First-principles data

formula	system	functional	remark	result
perovskite-structured CaZrO3	P21/m phase, (001) film, biaxial strain of +1%	DFT (PBEsol)	not checked against measurements	strain energy relative to the stress-free cell 12.8 meV per formula unit; mean in-plane stress (positive if tensile) 3.1 GPa
stack of orthorhombic Hf0.5Zr0.5O2 between TiN(111) electrodes with 5.6 more O per nm²	interface #1	HSE06 hybrid DFT	one small model of the interface; run without spin; this method failed its lab check on electron barriers	hole barrier from the Fermi level to the oxide's VBM 5.24 eV